## thermal atomic layer deposition of Rh on Rh(111) using [RhCl(CO)2]2 and Zn(C2H5)2, doses: 10 Pa for 2 s then 100 Pa for 10 s, with 5 s purges
a mean-field microkinetic model on RPBE//rev-vdW-DF2 (worse than guessing on published processes) results
remark: this model missed its lab check; the model has no sink for the precursor's carbon, so any that stays limits growth; saturation is unsure, as dense layers rebuild the surface; self-limited growth, with solid C favoured; growth that counts as self-limited may still rise with the dose
net Rh GPC at 200 °C: 29 atoms/nm²